Simulation summary

| compound | symmetry | system | functional | remark | result |
|---|---|---|---|---|---|
| NiAl | Pm-3m | Sb migration by the vacancy mechanism, starting from Sb on Ni's site and a vacancy of Ni, whose lowest pair has Sb moved to Al's site | PBEsol on r²SCAN geometries | not checked against measurements; an upper bound; activation energies built on it missed their lab check | migration energy for three-dimensional diffusion 2.46 eV; E_saddle,max (solute hops) − E_min (solute–vacancy pair) 1.25 eV |
| regular O atom near the interface of SiO2 on Si0.5Ge0.5(001) strained to Si | - | 0.5 Å into the amorphous SiO2 from interface 2, total charge +1, reaction: H in a bond of the channel → H on the interface's O | r2SCAN | one path at one site in one model; more than one step, with one saddle converged; not checked against measurements | activation energy of the forward reaction 1.37 eV; activation energy of the reverse reaction 1.00 eV |
| m-hafnia | - | rhodium-for-hafnium substitution, charge -2, spin 1/2, about C1 symmetry, nucleus: O with 3 Hf at 2.10 to 2.21 Å and 1 Rh at 2.18 Å, 2.18 Å from the atom with the most spin | HSE06 | - | smallest-magnitude principal value of the ¹⁷O hyperfine tensor -15.6 MHz; intermediate-magnitude principal value of the ¹⁷O hyperfine tensor -15.8 MHz; largest-magnitude principal value of the ¹⁷O hyperfine tensor -22.0 MHz; core contribution to the ¹⁷O Fermi contact term 0.79 MHz |
| hydroxylated α-cristobalite SiO₂(101) with 4.9 single silanols per nm² | - | reaction O-Mo(NtBu)2(NMe2)* → O-Mo(NtBu)(NMe2)(NH)* + Me2C=CH2 (alkene elimination; following O-H* + Mo(NtBu)2(NMe2)2 → O-Mo(NtBu)2(NMe2)* + HNMe2; the grafted Mo is bonded to one O of the surface), 1.63 nm² cell | ωB97M-V//r²SCAN+rVV10 | not checked against measurements; a lower path may exist; the path ends above the lowest product, and the step's own rise may be far lower | overall energy barrier including desorption (largest rise from any state to a later one) 2.39 eV |
| the reaction SiOC(CH3)(CHC(CH3)(O))* → acac* + Si* on Ir(100) | - | acac: acetylacetonate | rev-vdW-DF2 | this method missed its lab check; the barrier may be too low, as DFT didn't follow the whole path | activation barrier relative to the adsorbed reactant 0.50 eV |
| Nb adatom on free-standing monolayer 2H-WS₂ | - | - | dielectric-dependent range-separated hybrid r²SCAN | the same atoms are lower as another defect; a charge is only barely stable; such values missed their lab check | (-1/0) charge transition level above the VBM 2.90 eV; (-1/0) charge transition level below the CBM 0.03 eV; vacuum-aligned ε(0/-1) -3.53 eV |
| Hf_N in free-standing monolayer h-BN | - | - | HSE06 | the same atoms are lower as another defect; depends on the cell's size; not checked against measurements | formation energy when neutral (from hcp Hf and N2 gas) 10.64 eV |
| gallium phosphide | F4̄3m | recoil event initiated on the phosphorus sublattice, bonded to 4 Ga, 144-atom cell at 0 K, kicked along [0.17 -1 0.01], 48° from pointing at a bonded neighbour, on a line that passes 1.6 Å from the Ga atom 4.2 Å ahead, one trajectory after a recoil of 17.2 eV | r²SCAN molecular dynamics | - | time of maximum E_pot 172.8 fs; recoil atom displacement at peak potential energy 5.92 Å; Ga–Ga distance of closest approach in the simulation cell 2.52 Å; d_min(Ga–P) reached in the cell 1.85 Å; P–P distance of closest approach in the simulation cell 1.81 Å |
| single Al adatom at an A-type step on Al(111) with 50% Cu in the edge row, at every other site | - | - | transition-state theory on r²SCAN+rVV10 | this method missed its lab check on barriers; the added element's arrangement is assumed; only a scale, as the barrier is under 3 kT | rate constant k(25 °C) per path for terrace hops 3.6e+11 s⁻¹; rate constant k(100 °C) per path for terrace hops 5.6e+11 s⁻¹; rate constant k(250 °C) per path for terrace hops 9.3e+11 s⁻¹; rate constant k(400 °C) per path for terrace hops 1.2e+12 s⁻¹ |
| I* on Si-terminated NbSi₂(101̄2) with F preadsorbed at a coverage of 7.8 nm⁻² | - | 1.53 nm² cell | rev-vdW-DF2 | the surface itself rearranges; the layer has a lower arrangement that the search missed | net charge of the adsorbed species by Bader analysis -0.33 e; ΔΦ_ads -0.16 eV; top harmonic vibrational frequency of the adsorbed species 125 cm-1 |
| amorphous In-Ga oxide (In:Ga = 1:1) | - | Ga atom (neighbours O at 1.84, 1.86 and 1.92 Å; H at 1.57 Å; nearest metal Ga at 3.25 Å; 1.57 Å from the defect) at an O vacancy holding one H (charge 0; as H on metal; the missing O was bonded to 3 In and 1 Ga; nearest metals Ga at 2.1 Å, In at 2.5 Å, In at 2.7 Å, In at 3.2 Å and In at 3.2 Å) | r2SCAN | a learned potential made the glass; this form is never the stable one in HSE06 | s-orbital spin population in the atom's PAW sphere 0.006 electrons; p contribution to the atom's net spin in its projector augmented-wave (PAW) sphere 0.010 electrons; local d spin magnetization in the PAW sphere 0.001 electrons |
| niobium nitride | P6̄m2 | cadmium diffusing by the vacancy mechanism, on N's site, paired with a vacancy of N, rich limits set by the pure elements or spontaneous vacancies, ignoring other compounds | PBEsol on r²SCAN geometries | the same calculation in r2SCAN missed its lab check; an upper bound; a structure wasn't relaxed in its final electronic state; diffusion in real samples may be far faster | E_a for diffusion, equilibrium c_v, Nb-rich 3.99 eV; E_a for diffusion, equilibrium c_v, N-rich 6.65 eV |
| gaseous TaCl3(OEt) | - | name: trichloro(ethoxo)tantalum | binary-encounter-Bethe (BEB) theory on G0W0 levels//ωB97X-D3(BJ) | not checked against measurements | total electron-impact ionization cross section Q_ion(50 eV) 21.2 Å²; total electron-impact ionization cross section Q_ion(70 eV) 22.3 Å²; total electron-impact ionization cross section Q_ion(100 eV) 21.6 Å²; total electron-impact ionization cross section Q_ion(200 eV) 17.0 Å²; total electron-impact ionization cross section Q_ion(500 eV) 9.91 Å²; total electron-impact ionization cross section Q_ion(1000 eV) 5.99 Å² |
| fourth intermediate in the aqueous cleavage of the Ta-O bond of TaO(OH)2-OTaO(OH)2 (a cluster model of Ta2O5) by HO2⁻ (keeping its O-O bond) | - | 3 further explicit waters, etchant at 1 mol/L, a path on which the metal first binds the new group; at this point: with the bond whole and a new group other than water on the metal | B3LYP-D4/C-PCM | - | Ta(central)–O(leaving) bond length 2.157 Å |
| β-Si₃N₄(0001) covered with NH₂ (6.0 nm⁻²) and NH (6.0 nm⁻²) | - | band of the scissor of NH2 bonded to Si (mixed with the scissor of NH2 bonded to Hf and Si; one mode per cell) at the reacting site after the step N-H* + N-HfCl3* → (N)2HfCl2* + HCl (earlier: HfCl4 binds at N-H and loses Cl as HCl), 1.5 nm² cell | PBEsol | such values missed their lab check in r2SCAN+rVV10; another conformer than in r2SCAN+rVV10; the product may have lower forms | harm. freq. 1443 cm-1 |
| BAs (space group F-43m) doped with C to 1.1×10²¹ cm⁻³ (3.12% substitution of As) | - | periodic array of neutral dopants, at the undoped r2SCAN lattice, no spin-orbit coupling | HSE06 on r²SCAN geometries | this method missed its lab check | calculated change in the gap between the host-like VBM and CBM on doping -0.039 eV |
| titanium monosilicide | Pnma | solute Os atoms, rich limits set by the pure elements or spontaneous vacancies, ignoring other compounds | RPBE on r²SCAN geometries | not checked against measurements | Q_int (equilibrium, Ti-rich, from the most stable site) 5.20 eV; Q_int (equilibrium, Si-rich, from the most stable site) 4.80 eV |
| gaseous RuF2(OH) | - | name: difluoro(hydroxo)ruthenium | G0W0@ωB97X-D3(BJ)//ωB97X-D3(BJ) | not checked against measurements | negative of the energy of occupied level 13 relative to vacuum, counted from the highest, degenerate levels grouped 15.1 eV; negative of the energy of occupied level 14 relative to vacuum, counted from the highest, degenerate levels grouped 16.2 eV; negative of the energy of occupied level 15 relative to vacuum, counted from the highest, degenerate levels grouped 16.4 eV; negative of the energy of occupied level 16 relative to vacuum, counted from the highest, degenerate levels grouped 16.9 eV; negative of the energy of occupied level 17 relative to vacuum, counted from the highest, degenerate levels grouped 17.3 eV; negative of the energy of occupied level 18 relative to vacuum, counted from the highest, degenerate levels grouped 30.8 eV |
| the intermediate in the aqueous oxidation of the Cd-S bond of Cd(OH)(H2O)2-SH (a cluster model of CdS) by H2O2 | - | 3 further explicit waters, etchant at 1 mol/L, multistep oxidation; at this point: with the bond whole and a new group other than water on the metal | ωB97M-V/SMD//B3LYP-D4 | - | Wiberg bond index of the Cd–S bond to the leaving group 0.41; q_IAO(central Cd) 1.46 e; IAO-derived partial atomic charge on the S being displaced -0.81 e |
| a single Ti adatom on Au(111) under 3% of biaxial compression | - | - | r²SCAN+rVV10 | not checked against measurements; the adatom is metastable, as it's lower once it enters or rearranges the surface | activation energy for adatom hopping along the easiest direction 0.064 eV |
| baddeleyite (zirconium dioxide) | - | lanthanum-for-zirconium substitution neighboring a titanium-for-zirconium substitution, charge -2, spin 1/2, about C1 symmetry | DD-PBE0 on HSE06 geometries | - | N↑ − N↓ summed over all La atoms 0.00 electrons; N↑ − N↓ summed over all O atoms 0.08 electrons; N↑ − N↓ summed over all Ti atoms 0.89 electrons; N↑ − N↓ summed over all Zr atoms 0.03 electrons |
| gas-phase dissociative ionization e⁻ + Al(NMe2) → Al + NMe2⁺ (rearranged) + 2 e⁻ | - | - | B2GP-PLYP-D3(BJ)//ωB97X-D3(BJ) | not checked against measurements | E_th (thermochemical, 0 K) 9.51 eV |
| RuCp2 adsorbed on GaAs(100)-(2×2), ending in As-S pairs | - | coverage 0.78 per nm², intact | ωB97M-V//r²SCAN+rVV10 | not checked against measurements | binding energy to the surface (negative if bound) -0.77 eV |
| Al(N(CH3)2)2(dmap) adsorbed on Al-terminated Ni2Al3(10-11) | - | dmap: 1-dimethylamino-2-propoxide | RPBE//rev-vdW-DF2 | the same calculation in rev-vdW-DF2 missed its lab check on binding energies | adsorption Gibbs free energy ΔG_ads(T, p) at T = 200 °C and p = 10 Pa, harmonic approximation 0.57 eV; adsorption Gibbs free energy ΔG_ads(T, p) at T = 300 °C and p = 10 Pa, harmonic approximation 0.91 eV; adsorption Gibbs free energy ΔG_ads(T, p) at T = 400 °C and p = 10 Pa, harmonic approximation 1.24 eV |
| polar orthorhombic (Pca21) Hf0.5Zr0.5O2 with Al on 3.12% of the cation sites and H on 1.56% of the anion sites | - | stress-free, one quasi-random Zr16Hf15AlO63H cell, uniform polarization reversal through the tetragonal structure | r²SCAN+rVV10 | this method missed its lab check; real films switch at far lower fields | intrinsic switching field from the maximum slope of the energy path, forward 13.7 MV/cm; intrinsic coercive field for backward switching, from the steepest slope of the energy path 10.5 MV/cm |
| Si(110) with a full monolayer of H, one bound to each top Si atom | - | O atom (bonded to Ru, and to Si of the surface; one of 2 alike) of intact adsorbed RuO4, coverage 0.80 per nm² | r²SCAN+rVV10 | at best metastable, as a reacted form is lower; a bond of the surface opens | oxygen–ruthenium bond length 1.89 Å; interatomic distance of the O-Si bond (adsorbate to substrate) 1.70 Å; height above the topmost non-hydrogen atom of the adsorbate-free surface 2.6 Å |
| the reaction SiH3N(CH3)2* → N(CH3)2* + SiH3* on Si-terminated tetragonal MoSi2(112) precovered with 6.5 Br per nm² | - | 1.24 nm² cell | harmonic transition-state theory on r²SCAN+rVV10//rev-vdW-DF2 | the same calculation in rev-vdW-DF2 missed its lab check on clean surfaces' barriers; the layer has a lower arrangement that the search missed; the barrier may be too high, as the path starts above the reactants' lowest state; the surface itself rearranges; may be too fast, as any rise to the separated fragments isn't counted | log10(s_r) at 300 °C, with s_r the reactive sticking coefficient without blocking by the layer -19.2 |
| gas-phase ion-pair formation e⁻ + SiF3(iPr-amd) → SiF3⁻ + iPr-amd⁺ (rearranged) + e⁻ | - | iPr-amd: N,N'-diisopropylacetamidinato | PBE0-D3(BJ)//ωB97X-D3(BJ) | not checked against measurements | E_th (thermochemical, 0 K) 7.93 eV |
| interstitial O in non-crystalline In₂O₃ | - | mean over sites | HSE06 | a learned potential made the glass; not checked against measurements, and a related check on crystals missed; the RPA puts such levels lower in energy | (-2/0) charge transition level below the CBM 0.59 eV |
| zircon-type hafnium silicate | - | rhenium-for-hafnium substitution | DD-RSH-CAM | the carriers may be the host's own; a charge may not be stable | lowest thermodynamically stable charge state -3 e |
| restructured amorphous Al₂O₃ bearing OH groups, of which 1.8 per nm² have been replaced with fluorine | - | reaction OH(surface) + HF(g) → F(surface) + H2O(g), 1.11 nm² cell | HSE06//r²SCAN+rVV10 | not checked against measurements; a lower structure may exist; one patch of a glass that a learned potential made | mean reaction energy between 0.9 nm⁻² and this coverage -0.24 eV |
| O vacancy near the o-Hf₀.₅Zr₀.₅O₂(100)/a-SiO₂ interface | - | 3.0 Å into the orthorhombic Hf0.5Zr0.5O2 from interface 1 | HISS | one site in one model; the same calculation in HSE06 missed its lab check | thermodynamic transition level (+1/0) with respect to the valence band maximum of orthorhombic Hf₀.₅Zr₀.₅O₂ 4.85 eV; thermodynamic transition level (0/-1) with respect to the valence band maximum of orthorhombic Hf₀.₅Zr₀.₅O₂ 5.81 eV; thermodynamic transition level (-1/-2) with respect to the valence band maximum of orthorhombic Hf₀.₅Zr₀.₅O₂ 6.08 eV |